According to r2SCAN+rVV10, Li3BiBr6 [#5] has a magnetic moment of 0.00 μB per atom.
At the r2SCAN+rVV10 level, Mo2SeS3 [P3m1] shows a magnetic moment of 0.00 μB per atom.
At the DFT-r2SCAN level, ScMn6Sn6 [#191] (remark: the magnetic order is undecided) shows a magnetic moment of 0.00 μB per atom.
At the DFT-r2SCAN level, Sc23InAl40O96 [C222] shows a magnetic moment of 0.00 μB per atom.
At the DFT-r2SCAN level, Lu11Y12PdO24(O2)12 [#8] shows a magnetic moment of 0.01 μB per atom.
At the HSE06+D3 level, Pb18MnTiO22 [#79] (remark: the magnetic order is undecided) shows a magnetic moment of 0.07 μB per atom.
According to r2SCAN+U, V2B2O5 [P-1] has a magnetic moment of 0.00 μB per atom.
At the HSE06+D3 level, Pb3Bi2Se6 [#166] shows a magnetic moment of 0.00 μB per atom.
At the r2SCAN+rVV10 level, La4Mg3In [R-3m] shows a magnetic moment of 0.00 μB per atom.
At the DFT-r2SCAN level, ordered Nb3In0.5Al0.5 [#200] shows a magnetic moment of 0.00 μB per atom.
At the r2SCAN+D4 level, PrRhI [#129] (remark: 4f moments left out) shows a magnetic moment of 0.00 μB per atom.
According to DFT-r2SCAN, Sm5Tl4 [#139] (remark: 4f moments left out; the magnetic order is undecided) has a magnetic moment of 0.24 μB per atom.
According to r2SCAN+U+rVV10, LiNi3O4 [#12] has a magnetic moment of 0.12 μB per atom.
At the DFT-r2SCAN level, SmLu3 [#194] (remark: 4f moments left out; the magnetic order is undecided) shows a magnetic moment of 0.54 μB per atom.
At the DFT-r2SCAN level, LaAg5Cd7 [#44] shows a magnetic moment of 0.00 μB per atom.
At the DFT-r2SCAN level, NiPt2Zn [#65] (remark: the magnetic order is undecided) shows a magnetic moment of 0.28 μB per atom.
At the r2SCAN+rVV10 level, Sc3SnC [#221] shows a magnetic moment of 0.00 μB per atom.
At the r2SCAN+rVV10 level, Hf2CuAs [P21/m] shows a magnetic moment of 0.00 μB per atom.
At the DFT-r2SCAN level, Ti2Ta3B6 [#38] shows a magnetic moment of 0.00 μB per atom.
According to DFT-r2SCAN, BaPt2Al5 [#71] has a magnetic moment of 0.00 μB per atom.
At the DFT-PBEsol level, SrLaNi8B2 [#191] shows a magnetic moment of 0.00 μB per atom.
According to r2SCAN+rVV10, MgHg4Te5 [I-4] has a magnetic moment of 0.00 μB per atom.
According to DFT-r2SCAN, Hf3Os [#71] has a magnetic moment of 0.00 μB per atom.
According to r2SCAN+rVV10, zincochromite (ZnCr2O4) has a magnetic moment of 0.00 μB per atom.